{"compound": "LiPt", "space_group": "P-6m2", "method": "DFT (r2SCAN)", "theoretical density [g/cm³]": 12.33, "energy above the convex hull of competing phases [meV per atom]": -74, "E_coh [eV per atom]": 4.26, "density of states at the Fermi level [per eV per atom]": 0.28}
{"compound": "caesium lead iodide", "space_group": "No. 123", "method": "r2SCAN+rVV10", "theoretical density [g/cm³]": 5.31, "energy above the convex hull of competing phases [meV per atom]": 81, "E_coh [eV per atom]": 2.76}